Calculated properties

Task: estimate the r2SCAN result for Y2AgAu4Ga3 (P-4m2).
Answer: Re εr at 633 nm wavelength -10 and imaginary part of the dielectric function at 633 nm 9.5

Q: What does r2SCAN give for La2Rh4GeSi3 (P-4m2)?
A: The Re εr at 633 nm wavelength is -3.3 and the imaginary part of the dielectric function at 633 nm is 13.

Q: What does r2SCAN give for Ni1 Rh2 Zn3 Zr3 (P-62m, No. 189)?
A: The Re εr at 633 nm wavelength is 3.8 and the imaginary part of the dielectric function at 633 nm is 24.

Task: estimate the r2SCAN result for Ag2 Mg2 Sn2 Sr1 (R-3m, No. 166).
Answer: Re εr at 633 nm wavelength 10 and imaginary part of the dielectric function at 633 nm 20

Q: What does r2SCAN give for Hf6RuGa2 (P-62m)?
A: The Re εr at 633 nm wavelength is 2.1 and the imaginary part of the dielectric function at 633 nm is 16.

Task: estimate the r2SCAN result for Zr3NiIrPtAl3 (P-6).
Answer: Re εr at 633 nm wavelength 5.9 and imaginary part of the dielectric function at 633 nm 25

Q: What does r2SCAN give for Ag1 Au1 F2 (R-3m, No. 166)?
A: The Re εr at 633 nm wavelength is 6.4 and the imaginary part of the dielectric function at 633 nm is 0.32.

Task: estimate the r2SCAN result for Al3 Ir1 Rh2 Zr3 (P-62m, No. 189).
Answer: Re εr at 633 nm wavelength 1.3 and imaginary part of the dielectric function at 633 nm 24

Task: estimate the r2SCAN result for Sc1 Ti3 (P63/mmc, No. 194).
Answer: Re εr at 633 nm wavelength 0.18 and imaginary part of the dielectric function at 633 nm 25

Task: estimate the r2SCAN result for Ag5 Ga4 (Immm, No. 71).
Answer: Re εr at 633 nm wavelength -27 and imaginary part of the dielectric function at 633 nm 20

Q: What does r2SCAN+rVV10 give for LaSe2 (P4/nmm)?
A: The Re εr at 633 nm wavelength is 2.4 and the imaginary part of the dielectric function at 633 nm is 1.3.

Q: What does r2SCAN give for Mg1 Rh1 Ru1 Zr1 (P4mm, No. 99)?
A: The Re εr at 633 nm wavelength is 1.6 and the imaginary part of the dielectric function at 633 nm is 15.

Q: What does r2SCAN give for In3 Pt2 Sc2 Ti1 (Amm2, No. 38)?
A: The Re εr at 633 nm wavelength is -3.1 and the imaginary part of the dielectric function at 633 nm is 26.

Q: What does r2SCAN give for B4 Co4 Hf1 Zr1 (P4/mmm, No. 123)?
A: The Re εr at 633 nm wavelength is -0.15 and the imaginary part of the dielectric function at 633 nm is 25.

Q: What does r2SCAN give for Ge2 La1 Y1 (Amm2, No. 38)?
A: The Re εr at 633 nm wavelength is 9.1 and the imaginary part of the dielectric function at 633 nm is 15.

Q: What does r2SCAN give for Be1 Np1 P1 (P63/mmc, No. 194)?
A: The Re εr at 633 nm wavelength is 0.26 and the imaginary part of the dielectric function at 633 nm is 18.

Q: What does r2SCAN give for Ni3Bi2S2 (C2/m)?
A: The Re εr at 633 nm wavelength is -0.72 and the imaginary part of the dielectric function at 633 nm is 17.

Task: estimate the r2SCAN result for B6 Ta2 Ti3 (Cmmm, No. 65).
Answer: Re εr at 633 nm wavelength 5.9 and imaginary part of the dielectric function at 633 nm 18

Task: estimate the r2SCAN result for Au1 Mg7 (Fm-3m, No. 225).
Answer: Re εr at 633 nm wavelength -29 and imaginary part of the dielectric function at 633 nm 12

Task: estimate the r2SCAN result for B1 Ca1 Pt3 (P-6m2, No. 187).
Answer: Re εr at 633 nm wavelength -1.0 and imaginary part of the dielectric function at 633 nm 30

Task: estimate the r2SCAN result for Cu2 Mg1 Zn10 (Fmmm, No. 69).
Answer: Re εr at 633 nm wavelength -24 and imaginary part of the dielectric function at 633 nm 24

Q: What does r2SCAN+rVV10 give for Ca1 La2 N1 (P-3m1, No. 164)?
A: The Re εr at 633 nm wavelength is -5.3 and the imaginary part of the dielectric function at 633 nm is 7.0.

Q: What does r2SCAN give for La2CuGe6 (Amm2)?
A: The Re εr at 633 nm wavelength is -4.0 and the imaginary part of the dielectric function at 633 nm is 15.

Task: estimate the r2SCAN result for LaBi2RuO8 (Cmmm).
Answer: Re εr at 633 nm wavelength 5.2 and imaginary part of the dielectric function at 633 nm 3.3